First-principles data

Compound  Case  Functional  Remark  Exit energy of the reflected Kr [eV]  Percentage of initial kinetic energy retained by the reflected krypton [%]
Cl/Si(100)-(2×1) (two Cl per dimer, one on each atom)  one impact of a neutral 25 eV Kr atom, incident along the normal, aimed at a point 0.1 Å from the highest Si atom, on a line that passes 0.75 Å from Cl 1.9 Å above the top and 0.10 Å from Si at the top, slab at 0 K  RPBE molecular dynamics  not checked against measurements; one trajectory, not a mean  1.49  5.9